compound, system, functional, remark, result
anatase-phase TiO₂ with 2 Ti replaced by Y and 2 O replaced by F in a cell of 8 formula units, "most stable of the configurations tested, unstressed P1̄ structure", PBEsol, not checked against measurements; the anatase cell is partly reconstructed, "lowest zone-center optical phonon frequency of the 24-atom cell without LO-TO splitting 52 cm^-1; Gamma-point frequency of the top optical branch (24-atom cell, nonanalytic term omitted) 829 cm^-1"
rutile-type TiO₂–HfO₂ superlattice with (100) interfaces, "alternating 5 and 1 cation planes, zero stress, space group P2", PBEsol, not checked against measurements; the rutile cell can't hold a distortion that may lower it, "lowest zone-center optical phonon frequency of the 36-atom cell without LO-TO splitting 54 cm^-1; Gamma-point frequency of the top optical branch (36-atom cell, nonanalytic term omitted) 816 cm^-1"
Be-substituted rocksalt MgO (2 Be_Mg per 16-f.u. cell), "(111) thin film with -2% in-plane biaxial strain, single quasirandom configuration, P1 space group", PBEsol, not checked against measurements, "lowest zone-center optical phonon frequency of the 32-atom cell without LO-TO splitting 199 cm^-1; Gamma-point frequency of the top optical branch (32-atom cell, nonanalytic term omitted) 813 cm^-1"
oxygen-deficient Sc-doped rutile TiO₂ (2 Ti-site Sc and 1 O vacancy in 8 f.u.), "Imm2 configuration, lowest in energy of those found, (001) film with biaxial strain η = -2%", PBEsol, not checked against measurements, "lowest zone-center optical phonon frequency of the 23-atom cell without LO-TO splitting 87 cm^-1; Gamma-point frequency of the top optical branch (23-atom cell, nonanalytic term omitted) 837 cm^-1"
perovskite LaAlO3, "(001) film at -1% biaxial strain, space group I4/mcm", PBEsol, not checked against measurements, "lowest zone-center optical phonon frequency of the 20-atom cell without LO-TO splitting 39 cm^-1; Gamma-point frequency of the top optical branch (20-atom cell, nonanalytic term omitted) 764 cm^-1"
anatase TiO2, "(101) film at +2% biaxial strain, space group C2/m", PBEsol, not checked against measurements, "lowest zone-center optical phonon frequency of the 24-atom cell without LO-TO splitting 57 cm^-1; Gamma-point frequency of the top optical branch (24-atom cell, nonanalytic term omitted) 791 cm^-1"
oxygen-deficient Al-doped rutile TiO₂ (2 Ti-site Al and 1 O vacancy in 16 f.u.), "(101) film, biaxial strain ε = +1%, minimum-energy configuration among those sampled, P1", PBEsol, not checked against measurements; the rutile cell can't hold a distortion that may lower it; for one orientation of the dopants, "lowest zone-center optical phonon frequency of the 47-atom cell without LO-TO splitting 72 cm^-1; Gamma-point frequency of the top optical branch (47-atom cell, nonanalytic term omitted) 874 cm^-1"
Ba-substituted rocksalt MgO (4 Ba_Mg per 16-f.u. cell), "one SQS supercell relaxed to zero stress, P1 symmetry", PBEsol, not checked against measurements; the rock-salt cell is probably only metastable; the rock-salt cell is partly reconstructed, "lowest zone-center optical phonon frequency of the 32-atom cell without LO-TO splitting 54 cm^-1; Gamma-point frequency of the top optical branch (32-atom cell, nonanalytic term omitted) 636 cm^-1"
4-formula-unit SrTiO₃ perovskite supercell with 1 La substituted for Sr and 1 Al for Ti, "lowest-energy configuration found, (110) film coherently strained to SrRuO₃, space group P1", PBEsol, not checked against measurements; for one orientation of the dopants, "lowest zone-center optical phonon frequency of the 20-atom cell without LO-TO splitting 53 cm^-1; Gamma-point frequency of the top optical branch (20-atom cell, nonanalytic term omitted) 796 cm^-1"
perovskite polymorph of SrTiO₃, "(001) film at +1% biaxial strain, space group Ima2", PBEsol, not checked against measurements, "lowest zone-center optical phonon frequency of the 20-atom cell without LO-TO splitting 32 cm^-1; Gamma-point frequency of the top optical branch (20-atom cell, nonanalytic term omitted) 814 cm^-1"
periodic (110) heterostructure of alternating B1-phase SrO and BaO layers, "2 and 1 cation planes in turn, stress-free, space group Immm", PBEsol, not checked against measurements, "lowest zone-center optical phonon frequency of the 24-atom cell without LO-TO splitting 50 cm^-1; Gamma-point frequency of the top optical branch (24-atom cell, nonanalytic term omitted) 436 cm^-1"
perovskite SrTiO₃ with 1 Ga substituting for Ti and 1 H interstitial per 4 formula units, "most stable configuration found, stress-free, Pm symmetry", PBEsol, not checked against measurements, "lowest zone-center optical phonon frequency of the 21-atom cell without LO-TO splitting 48 cm^-1; Gamma-point frequency of the top optical branch (21-atom cell, nonanalytic term omitted) 3194 cm^-1"
perovskite SrTiO₃/BaZrO₃ (111) superlattice, "alternating 3 and 1 cation planes, zero stress, space group P1", PBEsol, not checked against measurements; its symmetry isn't settled, "lowest zone-center optical phonon frequency of the 40-atom cell without LO-TO splitting 28 cm^-1; Gamma-point frequency of the top optical branch (40-atom cell, nonanalytic term omitted) 818 cm^-1"
perovskite-type SrTiO₃ co-doped on the Ti sublattice with 1 Sc and 1 Ta per 4 formula units, "lowest-energy configuration found, zero stress, space group P1", PBEsol, not checked against measurements, "lowest zone-center optical phonon frequency of the 20-atom cell without LO-TO splitting 31 cm^-1; Gamma-point frequency of the top optical branch (20-atom cell, nonanalytic term omitted) 837 cm^-1"
perovskite polymorph of LaLuO₃, "film orientation: (001), biaxial strain: -1%, SG: P21/m", PBEsol, not checked against measurements, "lowest zone-center optical phonon frequency of the 20-atom cell without LO-TO splitting 74 cm^-1; Gamma-point frequency of the top optical branch (20-atom cell, nonanalytic term omitted) 649 cm^-1"
oxygen-deficient Y-doped rutile TiO₂ (2 Ti-site Y and 1 O vacancy in 24 f.u.), "lowest-energy configuration found, zero stress, space group P1", PBEsol, not checked against measurements; the rutile cell can't hold a distortion that may lower it, "lowest zone-center optical phonon frequency of the 71-atom cell without LO-TO splitting 36 cm^-1; Gamma-point frequency of the top optical branch (71-atom cell, nonanalytic term omitted) 833 cm^-1"
TiO₂ in the rutile structure, "(100) film strained 25% of the way to the lattice of RuO2, space group Pnn2", PBEsol, not checked against measurements, "lowest zone-center optical phonon frequency of the 24-atom cell without LO-TO splitting 28 cm^-1; Gamma-point frequency of the top optical branch (24-atom cell, nonanalytic term omitted) 798 cm^-1"
rutile TiO2, "(101) film strained 50% of the way to the lattice of RhO2, space group P21/c", PBEsol, not checked against measurements, "lowest zone-center optical phonon frequency of the 24-atom cell without LO-TO splitting 26 cm^-1; Gamma-point frequency of the top optical branch (24-atom cell, nonanalytic term omitted) 806 cm^-1"
perovskite polymorph of CaZrO₃, "film orientation: (001), biaxial strain: -3%, SG: P21/m", PBEsol, not checked against measurements, "lowest zone-center optical phonon frequency of the 20-atom cell without LO-TO splitting 69 cm^-1; Gamma-point frequency of the top optical branch (20-atom cell, nonanalytic term omitted) 794 cm^-1"
perovskite SrTiO3 with 2 Y for Ti and 1 O vacancy in 8 formula units, "lowest arrangement found, stress-free, space group P1", PBEsol, not checked against measurements, "lowest zone-center optical phonon frequency of the 39-atom cell without LO-TO splitting 50 cm^-1; Gamma-point frequency of the top optical branch (39-atom cell, nonanalytic term omitted) 809 cm^-1"
anatase cell of 12 TiO₂ units in which yttrium replaces 2 of the titanium atoms and 1 oxygen atom is missing, "lowest-energy configuration found, zero stress, space group P1", PBEsol, not checked against measurements, "lowest zone-center optical phonon frequency of the 35-atom cell without LO-TO splitting 70 cm^-1; Gamma-point frequency of the top optical branch (35-atom cell, nonanalytic term omitted) 855 cm^-1"
hafnium-alloyed rutile TiO₂ containing 4 Hf in place of Ti per 8 formula units, "single SQS, zero stress, space group Cm", PBEsol, not checked against measurements, "lowest zone-center optical phonon frequency of the 24-atom cell without LO-TO splitting 58 cm^-1; Gamma-point frequency of the top optical branch (24-atom cell, nonanalytic term omitted) 808 cm^-1"
oxygen-deficient Y-doped rutile TiO₂ (2 Ti-site Y and 1 O vacancy in 8 f.u.), "lowest-energy configuration found, (101) film coherently strained to IrO₂, space group P1", PBEsol, not checked against measurements; the rutile cell is partly reconstructed, "lowest zone-center optical phonon frequency of the 23-atom cell without LO-TO splitting 78 cm^-1; Gamma-point frequency of the top optical branch (23-atom cell, nonanalytic term omitted) 844 cm^-1"
rs-MgO, "film orientation: (001), biaxial strain: +2%, SG: I4/mmm", PBEsol, not checked against measurements, "lowest zone-center optical phonon frequency of the 16-atom cell without LO-TO splitting 242 cm^-1; Gamma-point frequency of the top optical branch (16-atom cell, nonanalytic term omitted) 552 cm^-1"